DFT results

According to r2SCAN+rVV10 on rescaled PBEsol geometries, the step edge parallel to [-111] between (211) terraces of molybdenum (Mo) in Im-3m (non-reconstructed, one atomic layer in height) (remark: not checked against measurements; not resolved from the numerical error) has a step-step repulsion coefficient A (in an energy per length of A/w² for terraces of width w) of -321 meV Å. At the transition-state theory on r2SCAN+rVV10 level, WCl5 adsorbed on a full inhibitor layer of acetic acid (bound by AcOH + OH* → C2H3O2* + H2O; 5.4 per nm²) on amorphous Al2O3 surface bearing 7.2 OH groups per nm² (10 Pa gas pressure, 1.11 nm² cell) (remark: not checked against measurements; one patch of a glass that a learned potential made; the reference layer relaxed to a lower form; the slab has a lower form; with estimated vibrations) shows a log10 of the equilibrium fractional coverage by the intact molecule, ignoring reactions (400 °C) of -4.5. According to r2SCAN+rVV10, a free-standing (111) film of 5 cation layers cut from polar orthorhombic (Pca21) HfO2 (polar axis c, with 1 × (F⁻ added on the positive face and O replaced by F on the negative face) per 45 Å² cell) (remark: not checked against measurements) has a polar displacement in the film's middle as a share of the bulk's (along the bulk's direction) of 102 %, a polar displacement of the cations relative to the anions in the film's middle (in-plane magnitude) of 0.232 Å and a polar displacement of the cations relative to the anions in the film's middle (toward the positive face) of 0.180 Å. According to LAK on r2SCAN geometries, an O atom (bonded to 1 In and 2 Ga; 3.62 Å from the defect) at an O vacancy holding one H (charge -1; as H on metal; the missing O was bonded to 1 Ga and 3 Zn; nearest metals Zn at 1.7 Å, Zn at 1.8 Å, Zn at 2.3 Å, Ga at 2.8 Å and In at 3.5 Å) in amorphous In-Ga-Zn oxide (In:Ga:Zn = 1:2:1) (remark: such values missed their lab check; a learned potential made the glass; metals trap two of the electrons, and in HSE06 such forms are almost never as stable as charge +1) has a quadrupole coupling C_Q of ¹⁷O of 5.17 MHz.